LAK on r2SCAN geometries gives a Zn atom (bonded to 4 O at 1.89 to 2.00 Å) in amorphous indium zinc oxide with an atomic In:Zn ratio of 1:1 (melt-quench model no. 7, without defects) (remark: such values missed their lab check; a learned potential made the glass) a ⁶⁷Zn quadrupole coupling constant (C_Q) of -22.1 MHz.

optB88-vdW//rev-vdW-DF2 gives the reaction Ru(dmbd)(CO)3* → Ru(CO)3* + dmbd* on Ru(0001) precovered with 10.1 H per nm² (1.59 nm² cell, dmbd: 2,3-dimethylbutadiene) (remark: the same calculation in rev-vdW-DF2 missed its lab check on clean surfaces' barriers; a ligand is bound by another atom than usual; the search may have missed a lower arrangement of the layer; a lower path may have been missed; only an estimate, as no saddle converged) an activation energy (E_a) relative to the adsorbed reactant state of 0.79 eV.

r2SCAN + T-matrix gives tellurium incorporated on the carbon sublattice in 3C-SiC (+1 charge state with 1 unpaired e⁻) (remark: not checked against measurements; the defect's scattering is probably a little low; a charged defect's resonance can depend on the cell's size; leaves out scattering by the defect's spin or reorientation) a lowest-lying phonon scattering resonance frequency, phase-shift derived, sharp or broad of 3.9 THz.

LAK on r2SCAN geometries gives the 36 Zn atoms in amorphous Ga-Zn oxide (Ga:Zn = 1:1) (defect-free, quenched sample 8) (remark: such values missed their lab check; a learned potential made the glass) an all-site mean magnitude of C_Q (eQV_zz/h) for ⁶⁷Zn of 21.5 MHz, a mean abs(C_Q) of ⁶⁷Zn (29 sites, Zn–O CN = 4) of 21.6 MHz and a mean abs(C_Q) of ⁶⁷Zn (7 sites, Zn–O CN = 5) of 21.1 MHz.

binary-encounter-Bethe (BEB) theory on G0W0 levels//ωB97X-D3(BJ) predicts that gaseous BMe2(NEtMe) (name: (ethylmethylamino)dimethylborane) (remark: not checked against measurements) has a position of the maximum in the electron ionisation cross-section of 72 eV.

B3LYP-D4/C-PCM gives the intermediate in the aqueous cleavage of the Si-C bond of Si(OH)3-CH2Si(OH)3 (a cluster model of SiC or SiCO) by HF2⁻ (3 further explicit waters, etchant at 1 mol/L, associative path; at this point: adduct) an interatomic distance r(Si-C) for the bond to the departing group of 1.876 Å, a Si–F distance to the incoming group of 1.790 Å and a new bond–leaving group bond angle of 92 deg.

r2SCAN+rVV10 predicts that the reaction SiH2(NHtBu)2 → SiH2(NHtBu)* + NHtBu* (dissociative adsorption) on clean Si(100) with a buckled-dimer p(2×2) reconstruction (simulation box cross-sectional area: 1.18 nm2) (remark: crowded by its periodic images) has a ZPE correction to the activation energy relative to the adsorbed state of -0.02 eV and a ZPE contribution to the barrier height measured from the separated reactants of 0.02 eV.

ωB97X-D3(BJ) predicts that the reaction NbI5(g) + SiHCl3(g) → Nb(SiCl3)I4(g) + HI(g) has a r_Nb–Si (new bond in product 1) of 2.58 Å, a Mayer bond order (MBO) of the newly formed Nb–Si bond in the first product of 0.92, a partial atomic charge (Hirshfeld) on Nb in product 1 of 0.40 e, a length of the new hydrogen–iodine bond in the second reaction product of 1.61 Å and a Mayer bond order of the second product's new hydrogen–iodine bond of 0.99.

RPBE gives interstitial S in Co (P63/mmc) (ferromagnetic, most stable site, S next to 7 Co, S taken from H2S with release of H2) (remark: not checked against measurements) an E_sol (no ZPE) of 2.77 eV and an E_sol (with ZPE) of 2.72 eV.

HSE06 on r2SCAN+rVV10 geometries gives a bilayer of GaSe-type Ga2SSe (S-Ga-Ga-Se from the bottom) on H-MoTe2 in AbA CaaC stacking (sites labeled bottom to top, uppercase for anions and lowercase for cations, strained to the same lattice parameter) (remark: not checked against measurements) an E_VBM(K) − E_vac (top side) of -5.017 eV, a fraction of the VBM state localized on layer 1 from the bottom of 100 %, a fraction of the VBM state localized on layer 2 from the bottom of 0.00 %, an E_CBM at K w.r.t. the vacuum above the top surface of -3.683 eV, a fraction of the CBM probability density in layer 1 from the bottom of 100 % and a fraction of the CBM probability density in layer 2 from the bottom of 0.00 %.

optB88-vdW//rev-vdW-DF2 predicts that dissociation of adsorbed CH2OH into CHOH* and H* on Al-terminated NiAl(100) (remark: not checked against measurements) has a reaction energy at infinite separation of the adsorbed species of 0.21 eV.

PBEsol ΔSCF on HSE06 geometries gives a Si atom (bonded to 4 O at 1.60 to 1.65 Å; 3.5 Å from the defect's centre; 4.3 Å into the amorphous SiO2 from the other interface) at interstitial H (charge +1; 6.7 Å into the amorphous SiO2 from the interface) in a stack of (001)-oriented monoclinic HfO2 on amorphous SiO2 (remark: atoms' shifts narrowly missed their lab check; one small model of the interface; the frozen core made Si's shifts 12% too large in test molecules) a Si 2p BE shift vs. the same atom without the defect of 0.78 eV, an initial-state component of the Si 2p CLS vs. the same atom in the defect-free cell of 0.79 eV and a final-state relaxation contribution to the Si 2p BE shift vs. the same atom with no defect of -0.01 eV.

one-shot HSE06 on r2SCAN+rVV10 orbitals and geometries gives an isolated ZnO(110) slab of 10 cation planes built from the B1 (Fm-3m) phase (double-sided adsorption, 3 H2O per side per (2×2) cell of 51 Å²) (remark: not checked against measurements) an energy relative to bulk wurtzite (P63mc) and isolated H2O at 0 K of 255.2 meV per cation and a relative energy of the parent bulk structure with respect to wurtzite (P63mc) of 256.7 meV per cation.

r²SCAN predicts that hydrogen incorporated on the antimony sublattice in AlSb (F-43m) (neutral, H relaxed off-center, resembling a vacancy-interstitial pair) (remark: rough, as an atom is too loosely held to be harmonic) has an on-site force constant of H along the softest direction of 0.8 eV/Å², an on-site force constant of H along the intermediate principal axis of 0.8 eV/Å² and an on-site IFC of H (stiffest axis) of 11.5 eV/Å².

rev-vdW-DF2//r2SCAN+rVV10 predicts that the reaction O-WCl5* + H2O → O-WCl4(OH)* + HCl (co-reactant's ligand exchange; following O-H* + WCl6 → O-WCl5* + HCl; the grafted W is bonded to one O of the surface) on α-cristobalite SiO2(101) surface with 4.9 single silanol groups/nm² (simulation box cross-sectional area: 1.63 nm2) (remark: r2SCAN+rVV10 missed its lab check on barriers) has a ΔE‡ relative to the adsorbed reactants of 1.21 eV, an E_TS relative to the separated reactants of 0.48 eV and a reverse activation barrier E_a,r with respect to the adsorbed products of 0.97 eV.

r²SCAN predicts that ZrSi2 (001) (Cmcm) (C49 structure, axes c < a < b, 18.3 Å slab, relaxed in the 1×1 cell, cut between atomic planes 1.83 Å apart, with Zr and Si outermost on both sides, for the Si atom 1.88 Å below the outermost atom) has an outward relaxation relative to the bulk-terminated position of 0.08 Å, a lateral displacement relative to the bulk-terminated position of 0.02 Å, a Bader charge of -0.57 e and a minimum Si-Si distance of 2.475 Å.

ωB97M-V/C-PCM//B3LYP-D4 predicts that the Si–N bond-breaking reaction of Si(NHSiH3)2(OH)-NHSiH3 (a cluster representing silicon nitride) with HF and HCl in water (3 additional explicit water molecules, 1 M preassociated etchant, associative pathway) (remark: this method missed its lab check; in ωB97M-V/SMD it lies below a neighboring minimum, so is no barrier from that side) has a ΔG of TS2 vs. separated reactants (H transfer, 25 °C) of -14.0 kJ/mol.

finite-field PBEsol gives those unreacted O-H bonds that were held in place (6 per cell) around the step O-H* + HfCl4 → O-HfCl3* + HCl on hydroxylated MgO(111), with 13.1 bridging OH per nm² (0.9 nm² cell) (remark: not checked against measurements; each bond is taken as a local mode) a total IR intensity of their stretching modes before the reaction step (electric field normal to the surface) of 14 km/mol.

r2SCAN with HSE06 band edges predicts that tungsten incorporated on the aluminum sublattice in ordered Ga0.25Al0.75P (P-43m) (alloy with an ordered atomic arrangement) (remark: a charge may not be stable) has a highest stable charge state of 2 e.

PBEsol + harmonic transition-state theory on rescaled r2SCAN geometries and vibrations predicts that phosphorus interstitial migration in ScAl3 (Pm-3m) (PH3/H2 atmosphere at 1 bar per gas, treated as a dilute solid solution with no compound precipitation) (remark: not checked against measurements) has a log₁₀ of the permeability Φ (atoms m⁻¹ s⁻¹) at 400 °C of -2.0.

DD-r2SCAN predicts that a defect pair of gallium incorporated on the aluminum sublattice and a hydrogen interstitial in corundum (Al2O3) (spin-polarized, total moment 1 μB at charge state -2 and 0 μB at charge state -3, not the lowest-energy structure but a metastable one at charge state -3) (remark: the pair isn't bound at some charges) has a (−2/−3) thermodynamic transition level above the valence band edge of 9.31 eV and a (−2/−3) thermodynamic transition level below the conduction band edge of 0.84 eV.

rev-vdW-DF2 predicts that SiH2N(CH3)2/CoSi2(110) with mixed Co/Si termination has a net charge of the adsorbed species by Bader analysis of -0.08 e, an adsorbate-induced work function change, one adsorbate per 1.21 nm² of -0.70 eV and a highest harmonic wavenumber of the adsorbate of 3010 cm-1.

binary-encounter-Bethe (BEB) theory on G0W0 levels//ωB97X-D3(BJ) gives gaseous CrO2(OH)(OiPr) (name: hydroxo(isopropoxo)dioxochromium) (remark: not checked against measurements) a 12 eV total electron ionisation (EI) cross-section of 0.123 Å², a 15 eV total electron ionisation (EI) cross-section of 1.40 Å², a 20 eV total electron ionisation (EI) cross-section of 5.09 Å², a 30 eV total electron ionisation (EI) cross-section of 10.8 Å², a 50 eV total electron ionisation (EI) cross-section of 16.2 Å² and a 70 eV total electron ionisation (EI) cross-section of 18.0 Å².

r²SCAN predicts that an O atom (bonded to 4 In; 2.73 Å from the defect) at an O vacancy holding one H (charge +1; as H on metal; the missing O was bonded to 3 In and 1 Zn; nearest metals In at 2.1 Å, In at 2.2 Å, In at 2.5 Å, Zn at 2.7 Å and In at 3.6 Å) in amorphous indium zinc oxide with an atomic In:Zn ratio of 2:1 (remark: not checked against measurements; a learned potential made the glass; includes a lasting rearrangement of the glass; without the cell's charged background, about 0.2 eV higher per unit of positive charge; with the core hole its sign may differ) has an initial-state ΔBE(O 1s) vs. the O mean in the defect-free film of 0.73 eV and an O 1s binding energy shift without final-state effects, relative to the same atom in the absence of the defect of 0.08 eV.